Simulation summary

*ZnI<sub>2</sub> → *ZnI + *I over Mo(110) by rev-vdW-DF2 (remark: this method missed its lab check) → E<sub>TS</sub> relative to the gas-phase reactant -3.72 eV
reaction Ir(EtCp)(cod)* → Ir(cyclo[CCH2CH2CHCHCH2CH2CH])(EtCp)* + H* on Ir(211) precovered with 7.7 O per nm², 1.82 nm² cell, cod: 1,5-cyclooctadiene by r2SCAN+rVV10//rev-vdW-DF2 (remark: the same calculation in rev-vdW-DF2 missed its lab check on clean surfaces' barriers; the barrier may be too high, as the path starts above the reactants' lowest state; any barrier to entering the layer is left out) → E<sub>TS</sub> relative to the gas-phase reactant -0.84 eV
AlH2(C5H5)(ads) → AlH(C5H5)(ads) + H(ads) on RuAl(110) with mixed Al/Ru termination by RPBE//rev-vdW-DF2 (remark: the top lies below the separated reactants or products) → E<sub>TS</sub> relative to the gas-phase reactant -2.69 eV
surface reaction Al(CH<sub>3</sub>CH(CH<sub>2</sub>)CH<sub>3</sub>)3(a) → Al(CH<sub>3</sub>CH(CH<sub>2</sub>)CH<sub>3</sub>)2(a) + CH<sub>3</sub>CH(CH<sub>2</sub>)CH<sub>3</sub>(a) on Al/Ni-terminated NiAl(110) with a preadsorbed CH<sub>2</sub>CHCH<sub>2</sub> density of 1.8 nm⁻², 1.64 nm² surface supercell by rev-vdW-DF2 (remark: this method missed its lab check on clean surfaces' barriers; the barrier may be too high, as the path starts above the reactants' lowest state; the saddle has no imaginary mode on a rigid slab; the layer rearranges into a higher form than its reference, and a lower one may exist; any barrier to entering the layer is left out) → E<sub>TS</sub> relative to the gas-phase reactant -0.90 eV
reaction Ru(CH2CHCHCH2)(PhEt)* → Ru(cyclo[C(CH2CH2)CHCHCHCHCH])(CH2CHCHCH2)* + H* on Ru(10-15) precovered with 11.8 H per nm², 1.69 nm² cell, PhEt: ethylbenzene by RPBE//rev-vdW-DF2 → E<sub>TS</sub> relative to the gas-phase reactant 1.55 eV
MoO<sub>2</sub>Br<sub>2</sub>(ads) → MoOBr<sub>2</sub>(ads) + O(ads) on Si-terminated Mo<sub>3</sub>Si(110), N(CH<sub>3</sub>)<sub>2</sub>-precovered at 3.7 nm⁻², 1.35 nm² surface supercell by RPBE//rev-vdW-DF2 (remark: the layer rearranges into a higher form than its reference, and a lower one may exist; the search may have missed a lower arrangement of the layer) → E<sub>TS</sub> relative to the gas-phase reactant 1.07 eV, ΔΔE_TS (covered − clean, each vs. gas phase) 1.69 eV
Si<sub>2</sub>Cl<sub>6</sub>* → SiCl<sub>2</sub>SiCl<sub>3</sub>* + Cl* on Br-precovered, Si-terminated TaSi<sub>2</sub>(10-12) (6.5 Br/nm²), 1.53 nm² surface supercell by RPBE//rev-vdW-DF2 (remark: the barrier may be too high, as the path starts above the reactants' lowest state; the layer rearranges into a higher form than its reference, and a lower one may exist; DFT didn't follow the whole path) → E<sub>TS</sub> relative to the gas-phase reactant 3.74 eV, ΔΔE_TS (covered − clean, each vs. gas phase) 2.59 eV
reaction Rh(acac)(cod)* → Rh(cyclo[CCH2CH2CHCHCH2CH2CH])(acac)* + H* on Rh(211) precovered with 11.2 B per nm², 1.78 nm² cell, acac: acetylacetonate, cod: 1,5-cyclooctadiene by r2SCAN+rVV10//rev-vdW-DF2 (remark: the same calculation in rev-vdW-DF2 missed its lab check on clean surfaces' barriers; the slab's lower magnetic state isn't used) → E<sub>TS</sub> relative to the gas-phase reactant -3.08 eV